Simulation summary

compound	system	functional	remark	result
α-cristobalite SiO2(101) with 4.9 single silanols per nm²	band of the antisymmetric Hf-Cl stretch of Cl bonded to Hf (one mode per cell) at the reacting site after the step Ta-O-H* + HfCl4 → Ta-O-HfCl3* + HCl (earlier: TaCl5 binds at O-H and loses Cl as HCl, then H2O replaces the grafted group's Cl with OH, releasing HCl (four times)), 1.6 nm² cell	PBEsol	such values missed their lab check in r2SCAN+rVV10; the product may have lower forms; less sure, as it couples to atoms that were held	harmonic wavenumber 321 cm-1
H3PO4-aided water attack on the Si–H bond of Si(OSiH3)2(SiH3)–H in aqueous solution, modelling the native oxide of silicon	3 further explicit waters, etchant at 1 mol/L, associative path	LC-ωPBE-D3(BJ)/SMD//B3LYP-D4	this method missed its lab check; the change with temperature is unreliable	log10 of the Eyring rate per bond in s⁻¹ (80 °C, 1 mol/L of etchant) -4.0; log10 of the Eyring rate per bond in s⁻¹ (160 °C, 1 mol/L of etchant) -3.0